Simulation summary

We ran r2SCAN on Mg<sub>7</sub>Y<sub>3</sub> [C2/m] and found that its unscreened free-electron (Drude) plasma energy is 3.07 eV, its lowest principal unscreened plasma frequency is 2.52 eV, its lowest plasmon excitation energy is 11.32 eV, its plasmonic FOM (−Re ε/Im ε) at 633 nm is 0.32, its absorptance averaged over the solar spectrum in the opaque limit is 37 % and its visible transmittance T<sub>vis</sub> at a film thickness of 10 nm is 27 %.
We ran r2SCAN on Sn<sub>2</sub>Sc<sub>6</sub>O [P-3m1] and found that its net magnetic moment μ is 0.54 Bohr magnetons per atom.
When Ba<sub>2</sub>SiAs<sub>2</sub> [P2<sub>1</sub>/c] is calculated with r²SCAN+rVV10, the computed min. direct gap is 0.87 eV.
When CoScB [Pnma] is calculated with r2SCAN, the average imaginary part of the interband relative permittivity (800–2500 nm) is 27.
We ran r2SCAN on Pt<sub>4</sub>ZrHf<sub>3</sub> [Pm] and found that its shortest Hf–Pt distance is 2.74 Å and its shortest Zr–Pt distance is 2.74 Å.
We ran r²SCAN+rVV10 on C<sub>9</sub>H<sub>9</sub>Cl<sub>2</sub>NO [P-1] and found that its electron effective mass m* is 4.20 m₀.
We ran r2SCAN on SnCr<sub>2</sub>Tl<sub>2</sub>S<sub>6</sub> [P-31m] and found that its occupied Sn 5s band centre relative to the VBM is -8.09 eV, its number of electrons in occupied 5p states per Sn atom is 2.0, its number of electrons in occupied 3p states per S atom is 4.7 and its occupied S 3p band centre relative to the VBM is -2.64 eV.
When Nb<sub>2</sub>CSe<sub>2</sub> [P-3m1] is calculated with r²SCAN+rVV10, the incompressibility is 71 GPa.